DFT-PBEsol run on Mn12AlGa3 (Im-3m) finished: energy of mixing from Mn3Ga and Mn3Al in the Pm-3m structure = 0.957 meV/atom